DFT results

Zn2PbO4 (Fd-3m) was studied in hybrid DFT (HSE06) (remark: without LO-TO splitting), where its highest phonon wavenumber at q = 0 (without LO–TO splitting) equals 655 cm^-1. Within PET-MAD-S 1.6 (machine-learned potential), NbNiPt (C2/c, no. 15) (+4.5% biaxial strain in the (001) plane) (remark: without LO-TO splitting) is found to have a highest phonon wavenumber at q = 0 (without LO–TO splitting) of 275 cm^-1.